At the PBEsol level, a neutral O vacancy (site 1 of 9) in Ba2SrTi3O9 in Pm (30-atom cell) shows a theoretical max. energy gap near EF of 2.002 eV and a theoretical occupied-unoccupied gap of 0.000 eV.
At the LDA level, P substituting for S (site 3 of 4) in HfSnS4 in P3m1 (2.78% P) (remark: doubtful: the moment doesn't fit the electron count, so bands are partly filled on this k-mesh) shows a theoretical max. energy gap near EF of 0.545 eV and a theoretical occupied-unoccupied gap of 0.000 eV.